Compound	Symmetry	Case	Functional	Remark	Result
polar orthorhombic (Pca21) HfO2 with Al on 12.5% of the cation sites and F on 6.25% of the anion sites	-	zero stress, single Hf28Al4O60F4 SQS, homogeneous polarization switching via the tetragonal phase	r2SCAN	not checked against measurements; a more distorted form of the stress-free polar phase is lower; the tetragonal structure is distorted	switching barrier E_b 42.4 meV per formula unit; energy of the switched state relative to the initial state, with the dopant sites unchanged 32.8 meV per formula unit; half the switched polarization along c 35.5 μC/cm²
amorphous HfO2 on amorphous Al2O3	-	Hf atom (bonded to 1 H at 1.90 Å and 7 O at 2.00 to 2.73 Å; bonded to the added H; 1.1 Å into the amorphous HfO2 from the interface) at interstitial H (charge -1; 0.1 Å into the amorphous HfO2 from the interface) in a stack	HSE06	one small model of the interface; includes a wider rearrangement of the stack	ground-state intrinsic atomic orbital charge q_IAO of Hf 1.46 e
CO(a) → C(a) + O(a) step on a NiSi2(111) slab with Si termination	-	-	harmonic transition-state theory on RPBE//rev-vdW-DF2	-	log10(k_1/s⁻¹), forward step, T = 200 °C -6.3; log10(k_1/s⁻¹), forward step, T = 300 °C -3.1; log10(k_1/s⁻¹), forward step, T = 400 °C -0.9; log10 of the reverse rate constant in s⁻¹ at 300 °C, per site at unit coverages 3.6; log10 of the reactive sticking coefficient at 300 °C -19.2
amorphous Ga-Zn-O with Ga:Zn = 1:2	-	Zn atom (bonded to 4 O; 2.65 Å from the defect) at interstitial H (charge -1; as a hydroxyl; nearest metals Ga at 2.3 Å, Zn at 2.3 Å, Zn at 2.4 Å, Zn at 2.6 Å and Zn at 2.7 Å)	HSE06 on r2SCAN geometries	such values missed their lab check; a learned potential made the glass; metals trap two of the electrons, and in HSE06 such forms are almost never as stable as charge +1; includes a lasting rearrangement of the glass	⁶⁷Zn quadrupole coupling constant (C_Q) 24.2 MHz
Si	-	complex formed by a substitutional Au dopant and a substitutional Al dopant, charge -1, spin 1/2, about Cs symmetry, nucleus: Au with 3 Si at 2.36 to 2.40 Å and 1 Al at 2.53 Å, part of the defect, 2.4 Å from the atom with the most spin	DD-PBE0 on HSE06 geometries	transition-metal guests' couplings missed their lab check; the orbital term is left out, and may be large	¹⁹⁷Au Fermi contact term a_iso -27.7 MHz; axial hyperfine constant b of the ¹⁹⁷Au nucleus (where A∥ = a + 2b) 17.3 MHz
single Mo adatom on a single pseudomorphic layer of Pt on Ru(0001)	-	-	r2SCAN+rVV10	not checked against measurements; the added element's arrangement is assumed	minimum activation energy for surface diffusion by hopping 0.125 eV
non-crystalline In–Ga–Zn oxide with [In]:[Ga]:[Zn] = 1:2:1	-	O atom (bonded to 2 Ga and 1 Zn; to 3 Ga without the defect; 2.30 Å from the defect) at an O vacancy (charge +2; the missing O was bonded to 3 Ga; nearest metals Ga at 2.0 Å, Ga at 2.1 Å, Ga at 2.2 Å, Zn at 2.7 Å and Zn at 3.1 Å)	HSE06 on r2SCAN geometries	such values missed their lab check; a learned potential made the glass	¹⁷O quadrupolar coupling constant C_Q 5.17 MHz
NiAs-type IrSn	P63/mmc	no grain boundaries, completely diffuse surface scattering, orientation average	r2SCAN + a Boltzmann size-effect model	not checked against measurements; its bulk resistivity comes from a calculation that missed its lab check	ρ_film (5 nm, 295 K) 21.9 μΩ-cm; ρ_film (10 nm, 295 K) 16.4 μΩ-cm; ρ_film (20 nm, 295 K) 13.4 μΩ-cm; ρ_film (50 nm, 295 K) 11.6 μΩ-cm
P substituting for Al at the coincidence interface of NiAl(110) with Si-terminated 3C-SiC(111)	-	one solute atom per 1.16 nm², matched at 10:14 surface cells, rotated by 10.9°, SiC strained by 1.4% and -0.6%	r2SCAN	not checked against measurements; an idealized interface, with no sites tried inside the SiC	substitutional-solute segregation energy to the NiAl fracture surface from bulk NiAl (negative for favorable segregation) -1.12 eV
polar orthorhombic (Pca21) ZrO2 with Gd on 3.12% of the cation sites and F on 1.56% of the anion sites	-	fully relaxed, single Zr31GdO63F SQS	HSE06	not checked against measurements	bulk modulus (Voigt–Reuss–Hill average) 205 GPa; G_VRH 106 GPa
6-atom Cu cluster on bare Si0.5Ge0.5(100), with buckled dimers (p(2×2))	-	lowest-lying isomer found, unreacted with the support	rev-vdW-DF2	the same calculation in r2SCAN+rVV10 missed its lab check; an atom lies within the surface; a cluster reacted with the surface in this method	average adatom–adatom binding energy per atom of the cluster, isolated-adatom reference (positive = attractive) 0.60 eV; excess energy per atom relative to the bulk metal 0.54 eV; energy released per atom on forming the adsorbed cluster from free gas-phase atoms (positive if exothermic) 3.06 eV; ΔE of fission into supported clusters of size 4 and 2 0.43 eV; ΔE of fission into supported clusters of size 3 and 3 0.74 eV
OH-terminated amorphous Al2O3 (7.2 OH nm⁻²)	-	MoO2Cl2 adsorbed on a full inhibitor layer of hexafluoroacetylacetone (enol) (bound by Hhfac + OH* → C5HO2F6* + H2O; 2.7 per nm²), less one molecule per cell,, 1.11 nm² surface unit cell	transition-state theory on optB88-vdW//r2SCAN+rVV10	not checked against measurements; one patch of a glass that a learned potential made; the slab has a lower form; with estimated vibrations	log10 of the first-order rate constant for molecular desorption in s⁻¹ at 250 °C 12.3
elementary step cyclo[C(CH2CH3)CH2CH2CH2CH2]* → cyclo[C(CH2CH3)CH2CH2CH2CH]* + H* over Si-terminated IrSi(011) (lattice parameters b < a < c)	-	-	harmonic transition-state theory on RPBE//rev-vdW-DF2	-	log10(k_1/s⁻¹), forward step, T = 200 °C 3.6; log10(k_1/s⁻¹), forward step, T = 300 °C 5.3; log10(k_1/s⁻¹), forward step, T = 400 °C 6.5; log10 of the reverse rate constant in s⁻¹ at 300 °C, per site at unit coverages 8.1
WSi2	I4/mmm	C11b structure, uniaxial tension along [100], all other stress components relaxed	PBEsol	past the first instability in r2SCAN	tensile Cauchy stress σ at a strain of 14.2% 36.2 GPa; tensile Cauchy stress σ at a strain of 15% 35.8 GPa; tensile Cauchy stress σ at a strain of 15.6% 35.4 GPa; tensile Cauchy stress σ at a strain of 16.2% 34.2 GPa; tensile Cauchy stress σ at a strain of 17.5% 31.6 GPa
bare Cu(111)	-	ordered monolayer of the phosphonic acid C12H11O3P (R-PO(OH)2 → RPO3H* + ½ H2, R = biphenyl-4-yl), 5.21 molecules per nm², 2 per cell	BEEF-vdW on rev-vdW-DF2 geometries	not checked against measurements	monolayer formation energy per molecule from the uncoated substrate and the vapor (negative values favorable) -0.19 eV; φ (uncoated substrate) 4.99 eV
NH3 + Si(OH)3(OSiH3) reaction yielding Si(OH)3(NH2) + SiH3(OH) in water	-	non-ionized species at 1 mol·L⁻¹ in pure water, solvent not modeled explicitly	DLPNO-CCSD(T)/CBS//B3LYP-D4 plus ωB97M-V/SMD solvation	checked against only a few measurements	Gibbs free energy change for the reaction at 25 °C 52.0 kJ/mol
NH2/OH/NH-terminated amorphous Si2N2O (1.7, 3.4 and 3.4 groups/nm², respectively)	-	RuO4 adsorbed, 1.18 nm² surface unit cell	transition-state theory on r2SCAN+rVV10	not checked against measurements; an electron probably moves on adsorption; one patch of a glass that a learned potential made; the slab has a lower form	activation energy of non-dissociative desorption at 250 °C (Arrhenius) 0.46 eV; log10 of the prefactor of molecular desorption in s⁻¹ at 250 °C 15.3; log10 of the first-order rate constant for molecular desorption in s⁻¹ at 150 °C 9.8; log10 of the first-order rate constant for molecular desorption in s⁻¹ at 250 °C 10.8; log10 of the first-order rate constant for molecular desorption in s⁻¹ at 350 °C 11.5; log10 of the first-order rate constant for molecular desorption in s⁻¹ at 450 °C 12.0
single Ta-for-Ti substitution 1.8 Å under the terminating Si plane of C54 TiSi2(111)	-	lattice constants ordered a < b < c	r2SCAN+rVV10 on rescaled rev-vdW-DF2 geometries	the same calculation in rev-vdW-DF2 missed its lab check on pure metals; the clean surface is partly reconstructed	substitution energy E_sub (Ta on the Ti site, elemental solid reference states) 0.44 eV; solute segregation energy (zero at the corresponding site 4.7 Å deep, negative where this site is more stable) 0.17 eV
alpha-quartz SiO2	-	complex formed by Si-site Hf and Si-site C, charge 0, atom: C with 4 O at 1.36 to 1.41 Å, part of the defect	r2SCAN ΔSCF	such values missed their lab check	C 1s core-level binding energy shift relative to substitutional C on the Si site in charge state 0 -0.55 eV; initial-state component of the C 1s XPS chemical shift, referenced to carbon substituting for silicon in the 0 charge state -0.47 eV; final-state relaxation contribution to the C 1s BE shift (reference: C on the Si sublattice at charge 0) -0.08 eV
gaseous PbH3	-	name: lead trihydride	ωB97M-V//ωB97X-D3(BJ)	-	energy of the optimised cation relative to the vertically ionised molecule -0.93 eV; negative-ion energy change on relaxing from the neutral's geometry -0.58 eV
interstitial H near the interface of monoclinic HfO2(001) on amorphous SiO2	-	4.4 Å into the amorphous SiO2 from interface 2, bonded to 1 O at charge +1, bonded to 1 Si at charge -1	HSE06	one site in one model; a metastable level; this method missed its lab check	E(0/-1) − E_v, m-HfO2 2.63 eV; depth of the (0/-1) transition level below the m-HfO2 conduction-band edge 3.05 eV; ε(0/-1) − E_VBM, a-SiO2 3.23 eV; E_C − E_t (0/-1, a-SiO2) 4.24 eV
(0001) face of beta-Si3N4 bearing 6.0 NH2 and 6.0 NH species per square nanometre	-	O atom (in C13H17HfO; bonded to C and Hf; accepting an H bond from N) of the adsorbed product of the step N-H* + Hf(MeCp)2Me(OMe) → N-Hf(MeCp)2(OMe)* + CH4, surface coverage 0.67 nm⁻²	HSE06 ΔSCF on r2SCAN+rVV10 geometries	its lab check passed, but had no case like this; the product may have lower forms	O 1s BE (vs. E_vac of the adsorbate-free surface, one-point calibration to experiment) 535.51 eV
monoclinic ZrO2	P21/c	Ru on Zr's site, in its lowest form at each charge	DD-r2SCAN	not checked against measurements	defect relaxation volume in charge state -1 at E_F = E_VBM 0.7 Å³; relaxation volume in charge state -1 with the Fermi level at the conduction band minimum 0.4 Å³
the Al adatom on Al/Ta-terminated D022 Al3Ta(112)	-	ideal cut	r2SCAN	not checked against measurements; uses lower magnetic states in which it wasn't relaxed	effective formation energy at 300 °C relative to the stoichiometric bulk crystal 0.67 eV
reaction Mo((CH3)3CN)2(N(CH3)2)2* → Mo((CH3)3CN)2(CH3NCH2)(N(CH3)2)* + H* on Mo(110) precovered with 3.4 C2H5 per nm²	-	1.75 nm² surface supercell	rev-vdW-DF2	the layer rearranges into a higher form than its reference, and a lower one may exist	C-H separation at the saddle point for the dissociating bond 1.58 angstrom; imaginary frequency of the transition state (magnitude, rigid slab) 926 1/cm; q_ads(TS), net Bader charge -1.92 e; ΔE_ZPE‡ for the forward reaction -0.17 eV
gaseous GeMe2F2	-	-	PBE0-D3(BJ)	-	electric dipole moment 3.56 D; orbital energy of the HOMO -9.00 eV; computed energy difference between the LUMO and the HOMO 8.52 eV; zero-point vibrational energy 204.9 kJ/mol; S°(298 K) 358 J/(mol K); strongest IR band position (harmonic) 694 1/cm
non-polar orthorhombic Pbcn polymorph of HfO2 with 6.25 cat.% Si and uncompensated vacancies on 1.56% of O sites	-	fully relaxed, single Hf30Si2O63 SQS	PBEsol	not checked against measurements	computed band gap E_g (counting any defect levels) 1.7 eV
fragmentation of adsorbed Ti(C2H5)Br3 into TiBr3 and C2H5 adspecies on Al-terminated Al3Ti(110)	-	-	RPBE//rev-vdW-DF2	-	energy barrier for the surface reaction from the adsorbed initial state 0.44 eV
amorphous In-Ga-Zn oxide (In:Ga:Zn = 2:1:1)	-	O atom (bonded to 3 In; 2.71 Å from the defect) at an O vacancy holding one H (charge -1; as H on metal; the missing O was bonded to 2 In and 2 Zn; nearest metals Zn at 1.5 Å, Zn at 2.1 Å, In at 2.5 Å, In at 2.5 Å and In at 2.9 Å)	r2SCAN	such values missed their lab check; a learned potential made the glass; it may ionize in a larger cell; metals trap two of the electrons, and in HSE06 such forms are almost never as stable as charge +1; includes a lasting rearrangement of the glass	¹⁷O quadrupolar coupling constant C_Q 5.14 MHz; quadrupole asymmetry parameter η 0.70
amorphous InGaZnO4 (cooled at 270 K/ps)	-	Zn atom (bonded to 4 O; 3.41 Å from the defect) at interstitial H (charge +1; as a hydroxyl; nearest metals Ga at 2.4 Å, Zn at 2.5 Å, Zn at 2.6 Å, In at 2.9 Å and Zn at 2.9 Å)	r2SCAN	such values missed their lab check; a learned potential made the glass; includes a lasting rearrangement of the glass	⁶⁷Zn quadrupole coupling constant (C_Q) -14.1 MHz; quadrupole asymmetry parameter η 0.78
rutile cell of 8 TiO2 formula units with 2 Ti replaced with Al and 1 O atom removed	-	lowest-energy config. found, fully strained (101) epi film on RuO2, SG P1, ideal rutile a, b, c axes	r2SCAN+rVV10	not checked against measurements; undoped rutile TiO2 comes out much too soft; includes local shifts around the defects	average Ti polar off-centering along a 0.036 angstrom; site-averaged Ti polar displacement δ_b 0.033 angstrom; site-averaged Ti polar displacement δ_c 0.043 angstrom; ionic polarization P_ion (nominal charges) 11.8 μC/cm²
H + Zr system (two neutral atoms in free space)	-	lowest state found, E_int/V_nn, with V_nn the nuclear repulsion energy	scalar-relativistic r2SCAN	not checked against measurements; r2SCAN's free Zr atom has a configuration that isn't the lowest in CCSD(T)	screening function χ at an internuclear separation of 0.4 Å 0.137; screening function χ at an internuclear separation of 0.45 Å 0.115; screening function χ at an internuclear separation of 0.5 Å 0.0968; screening function χ at an internuclear separation of 0.6 Å 0.0676; screening function χ at an internuclear separation of 0.7 Å 0.0472; screening function χ at an internuclear separation of 0.8 Å 0.0329